{"formula": "aqueous cleavage of the Hf-O bond of HfF3-OSi(OH)3 (a cluster model of a silicate of Hf) by acid hydrolysis with H3O⁺", "case": "3 further explicit waters, etchant at 1 mol/L, hydrolysis", "xc": "LC-ωPBE-D3(BJ)/SMD//B3LYP-D4", "remark": "this method missed its lab check; includes the metal's uptake of water; the metal may hold too few waters; forms with a further bridge, which can be much lower, were left out", "ΔGTS relative to the free reactants for Hf–O bond scission at 25 °C [kJ mol⁻¹]": -29.5}
{"formula": "aqueous cleavage of the Sn-O bond of Sn(CH3)2(OH)-OSn(OH)2CH3 (a cluster model of a tin-oxo resist) by acid hydrolysis with H3O⁺", "case": "3 further explicit waters, etchant at 1 mol/L, hydrolysis", "xc": "PBE0-D3(BJ)/SMD//B3LYP-D4", "remark": "this method missed its lab check; no saddle was found, so a constrained structure stands in for it; includes the metal's uptake of water; the metal may hold too few waters; forms with a further bridge, which can be much lower, were left out", "ΔGTS relative to the free reactants for Sn–O bond scission at 25 °C [kJ mol⁻¹]": 3.9}
{"formula": "the aqueous cleavage of the Si-Br bond of Si(SiH3)3-Br (a cluster model of silicon after a halogen's etch) by OH⁻", "case": "2 further explicit waters, etchant at 1 mol/L, direct path with no adduct", "xc": "LC-ωPBE-D3(BJ)/SMD//B3LYP-D4", "remark": "this method missed its lab check; no saddle was found, so a constrained structure stands in for it", "Gibbs energy at 25 °C of the activated complex (forming Si···O, breaking Si···Br) minus that of the isolated reactants [kJ mol⁻¹]": 37.8}
{"formula": "hydrolysis of the W–O bond in the WO3 cluster model WO2(OH)-OWO2OH by H2O in aqueous solution", "case": "2 further explicit waters, in pure water, hydrolysis", "xc": "PBE0-D3(BJ)/SMD//B3LYP-D4", "remark": "this method missed its lab check; in ωB97M-V/SMD it lies below a neighboring minimum, so is no barrier from that side; includes the metal's uptake of water; the metal may hold too few waters; forms with a further bridge, which can be much lower, were left out", "ΔGTS relative to the free reactants for W–O bond scission at 25 °C [kJ mol⁻¹]": 1.0}
{"formula": "Zn-O bond cleavage in Zn(OH)(H2O)2-OSn(OH)3 (a cluster model for In, Ga, Zn or Sn oxides such as IGZO or ITO) by OH⁻ in aqueous solution", "case": "3 further explicit waters, etchant at 1 mol/L, hydrolysis", "xc": "ωB97M-V/SMD//B3LYP-D4", "remark": "this method missed its lab check; includes the metal's uptake of water; the metal may hold too few waters; forms with a further bridge, which can be much lower, were left out", "Gibbs energy of the transition state relative to the separated reactants (Zn-O forms and Zn-O breaks, 25 °C) [kJ/mol]": -91.3, "G_rel of the product complex (25 °C, reference: infinitely separated reactants) [kJ mol⁻¹]": -109.1}
{"formula": "oxidation by aqueous peracetic acid (PAA) of the Si-H bond in silicon modeled as a Si(SiH3)3-H cluster", "case": "3 further explicit waters, etchant at 1 mol/L, one-step oxidation", "xc": "ωB97M-V/C-PCM//B3LYP-D4", "remark": "this method missed its lab check", "Gibbs free energy of activation from the separated reactants, Si–O and H–O forming, Si–H and O–O breaking, H transferred, T = 25 °C [kJ mol⁻¹]": 155.1}
{"formula": "Ge-Ge bond oxidation of GeH2(GeH3)-GeH3 (germanium cluster model) by H2O2 with HF in aqueous solution", "case": "3 further explicit waters, etchant at 1 mol/L, its parts already together, one-step oxidation", "xc": "LC-ωPBE-D3(BJ)/SMD//B3LYP-D4", "remark": "this method missed its lab check", "Gibbs energy of the transition state relative to the separated reactants (2 Ge-O bonds form, Ge-Ge breaks, O-O breaks and 2 H transfers, 25 °C) [kJ mol⁻¹]": 192.4}
{"formula": "the aqueous oxidation of the Si-Ge bond of Si(GeH3)3-GeH3 (a cluster model of SiGe) by H2O2 with HCl", "case": "3 further explicit waters, etchant at 1 mol/L, its parts already together, one-step oxidation", "xc": "ωB97M-V/C-PCM//B3LYP-D4", "remark": "this method missed its lab check; probably too high, as this functional overestimates saddles with a long O-O bond", "ΔGTS relative to separated reactants, Si-O formation, Ge-O formation, Si-Ge scission, O-O scission and transfer of 2 H, 25 °C [kJ mol⁻¹]": 156.7}